Simulation summary

Within LAK with a full core hole on r²SCAN geometries, an O atom (neighbours Ga at 1.85 Å (which has 5 O), Ga at 1.89 Å (5 O), In at 2.28 Å (5 O)) in amorphous indium-gallium oxide (1:2 In:Ga) (no defects, quench #3, broadening = 1 eV, energy calibrated to expt. ZnO peak) (remark: such values missed their lab check; a learned potential made the glass) is found to have a photon energy at which the O K-edge absorption cross section first reaches 0.25 Mb of 532.41 eV, an O K-edge XAS centroid (528–548 eV) of 538.81 eV, an O K-edge XANES peak energy (peak 1 of 4) of 534.1 eV, an O K-edge XAS peak position (peak 2 of 4) of 536.0 eV, an O K-edge absorption peak energy (3rd of 4 peaks) of 538.4 eV and a location of the 4th of 4 maxima in the O K-edge absorption cross-section of 544.7 eV.
An O atom (of a hydroxyl; neighbours Zn at 1.95 Å (which has 5 O), In at 2.10 Å (6 O); H at 0.983 Å; 0.98 Å from the defect) at interstitial H (charge +1; as a hydroxyl; nearest metals Zn at 2.3 Å, In at 2.6 Å, Ga at 2.8 Å, Zn at 2.9 Å and Ga at 2.9 Å) in amorphous oxide with a metal composition of In:Ga:Zn = 1:3:2 (broadened by 1 eV, energy scale aligned to the experimental peak of ZnO) was studied in r²SCAN with half a core hole (remark: such values missed their lab check; a learned potential made the glass; includes a lasting rearrangement of the glass), where its photon energy at which the O K-edge absorption cross section first reaches 0.25 Mb equals 533.68 eV, its O K-edge XAS centroid (528–548 eV) equals 540.18 eV, its O K-edge XANES peak energy (peak 1 of 2) equals 537.1 eV and its O K-edge XAS peak position (peak 2 of 2) equals 539.4 eV.